1. copper (space group No. 225), substitutional S-S pair on Cu sites, periodic simulation cell of 108 sites: PBEsol on rescaled r2SCAN geometries (remark: not checked against measurements; the two sharing one site, which wasn't tried, may be lower; the interaction reaches far, so further shells and periodic images may matter; only an order of magnitude, with no vibrational entropy) common logarithm of the equilibrium pair formation constant at 100 °C (pairs over the product of unbound solutes, each normalised per host atom, at infinite dilution) 4.8, common logarithm of the equilibrium pair formation constant at 400 °C (pairs over the product of unbound solutes, each normalised per host atom, at infinite dilution) 3.0